one-shot HSE06 on r2SCAN+rVV10 orbitals and geometries run on a free-standing (010) film of 6 cation layers cut from antipolar orthorhombic (Pbca) ZrO2, indexed on a 10.1 × 5.3 × 5.1 Å cell, with 2 HF taken up on each face per 51 Å² cell (remark: not checked against measurements) finished: E_surf (mean of both faces, relative to the crystal and free HF at 0 K) = 0.08 J/m2, E − E_ref (ref.: bulk monoclinic P21/c with isolated HF at 0 K) = 74.7 meV per cation, energy of the parent bulk crystal relative to the bulk monoclinic (P21/c) phase = 54.5 meV per cation